Calculated properties

formula & space group & functional & colour CIELAB (L*) & colour CIELAB (a*) & colour CIELAB (b*) & colour CIELAB (C*) \\
\hline
CaAg$_{2}$Sn & No. 225 & r2SCAN meta-GGA & 87 & -5 & 3 & 6 \\
Au$_{5}$SiSb & No. 123 & r2SCAN meta-GGA & 85 & -2 & 2 & 3 \\
Y$_{3}$Pt$_{4}$Ga$_{4}$ & No. 71 & r2SCAN meta-GGA & 77 & 8 & 5 & 9 \\
Pt4ZnSi3 & Pm & r2SCAN meta-GGA & 74 & 1 & -2 & 2 \\